compound, space group, method, remark, magnetic moment per atom [μB per atom]
V5Te8, C2/m, DFT (r2SCAN), -, 0.71
AGGS, I-4, DFT (r2SCAN), -, 0.00
Cd4TeSe3, Pmm2, r²SCAN+rVV10, -, 0.00
CaBi4O9, Cmc21, hybrid DFT (HSE06), -, 0.00
SrSn3Te4, P4/mmm, r²SCAN+rVV10, -, 0.00
CsErZnTe3, Cmcm, DFT (r2SCAN), 4f moments left out, 0.00
Li3F2, R-3m, r²SCAN+rVV10, -, 0.00
Nd6RuO12, R-3, DFT (r2SCAN), 4f moments left out; the magnetic order is undecided, 0.11
Li2BaGeTe4, I-42m, DFT (r2SCAN), -, 0.00
Zr8C3O2, C2/m, DFT (r2SCAN), -, 0.00
potassium strontium vanadate, Pnma, r²SCAN+rVV10, -, 0.00
PuBr3-type dysprosium(III) chloride, -, r²SCAN+rVV10, 4f moments left out, 0.00